| Crystal | Symmetry | System | Method | Remark | Result |
|---|---|---|---|---|---|
| Re₃VZr₂ | P6₃/mmc | - | DFT (PBE) | - | density of states within about 0.4 eV of the Fermi level 0.833 states/eV per atom |
| (110) PtLaGe surface | I4₁md | 7.6 Å film | SevenNet-l3i5 (machine-learned potential) | - | surface energy 0.90 J/m2 |
| BaS₂ | C2/c | neutral O interstitial, 24-atom cell, S-rich | AM05 | doubtful: it includes the strain energy of another functional's geometry | defect formation energy -1.26 eV |
| EuGe2-type CaSi2 | P-3m1 | (11-20) surface, 5.8 Å film | DFT (PBEsol) | - | work function 4.05 eV |
| Ti₃N₂O₃ | Cm | Nb at the Ti position (site 5 of 6), 16.7% Nb | DFT (PBE) | doubtful | net spin moment of the cell 0.273 μB; largest spin moment on one atom 0.071 μB |
| marcasite-type FeSe2 | Pnnm | - | r2SCAN+rVV10 | doubtful | calculated smallest direct gap 1.329 eV |
| (001) eta-Sn₄Au surface | Ccce | 10.0 Å film | DFT (PBEsol) | doubtful | density of states within about 0.2 eV of the Fermi level 0.466 states/eV per atom |
| Cu | - | (001)-oriented film, about 11 Å thick, with Au for the outermost Cu | DFT (PBEsol) | - | calculated band gap 0.00 eV |